WC run on SrIr2Si2 [I4/mmm] finished: heat of formation = -0.88 eV atom⁻¹
r²SCAN run on Ga4 N1 P2 Sb1 [#25] finished: heat of formation = -0.21 eV atom⁻¹
rev-vdW-DF2 run on Ga2 Sb2 Se3 Te3 [#10] finished: heat of formation = -0.20 eV atom⁻¹
SevenNet-0 (machine-learned potential) run on Ba1 Pt1 Si1 [#198] finished: heat of formation = -0.99 eV atom⁻¹
HSE run on La4 N2 O3 [#12] finished: heat of formation = -2.54 eV atom⁻¹
BEEF-vdW run on TiSTe [Aem2] (remark: doubtful: it includes the strain energy of another functional's geometry) finished: heat of formation = -1.03 eV atom⁻¹
rev-vdW-DF2 run on Hf1 S4 Se2 Zr2 [#8] finished: heat of formation = -1.60 eV atom⁻¹
SevenNet-l3i5 (machine-learned potential) run on Ir1 La1 Nb1 O6 [#163] finished: heat of formation = -2.20 eV atom⁻¹
r²SCAN run on Ge1 La1 Ni2 Sb1 [#129] finished: heat of formation = -0.78 eV atom⁻¹
vdW-DF run on C3Ge3Si2 [R3m] (remark: doubtful: it includes the strain energy of another functional's geometry) finished: heat of formation = 1.00 eV atom⁻¹
r²SCAN run on Ga1 In1 Y1 [#189] finished: heat of formation = -0.61 eV atom⁻¹
GGA-PBEsol run on Y2TiLi6 [P6/mmm] finished: heat of formation = 0.31 eV atom⁻¹